Simulation summary

With ωB97X-D3(BJ), we obtain for the product complex of the gas-phase protolysis Mo(N(CH3)2)4 + HCl → Mo(N(CH3)2)3Cl + HN(CH3)2 (calculated as a singlet) a H-N distance (bond that the reaction forms) of 1.02 Å and a H-N Mayer bond order (bond that the reaction forms) of 0.93.
With PBE0-D3(BJ)//ωB97X-D3(BJ), we obtain for electron ionization of gaseous MoF(NH2) with neutral loss of MoF to leave NH2⁺ and 2 free electrons (remark: not checked against measurements) a thermochemical threshold energy at 0 K of 14.52 eV.
Calculations on the gas-phase reaction AuCl → Au + Cl with ωB97M-V//PBE0-D3(BJ) (remark: not checked against measurements) yield a bond dissociation enthalpy at 298 K of 290.7 kJ/mol, a Gibbs energy of reaction at 298 K and 1 bar of 263 kJ/mol, a Gibbs energy of reaction at 500 K and 1 bar of 243 kJ/mol and a Gibbs energy of reaction at 700 K and 1 bar of 224 kJ/mol.
Calculations on Ru(0001) with adsorbed cyclo-C(CHCH3)CHCHCHCH with optB88-vdW//rev-vdW-DF2 (remark: the same calculation in rev-vdW-DF2 missed its lab check on binding energies) yield a harmonic free energy of adsorption at 10 Pa (200 °C) of -2.14 eV, a harmonic free energy of adsorption at 10 Pa (300 °C) of -1.84 eV and a harmonic free energy of adsorption at 10 Pa (400 °C) of -1.55 eV.